First-principles data

Compound; Space group; Theory; Energy of formation [eV/atom]
Ta3Nb2Mo; P21/m; r²SCAN; -0.07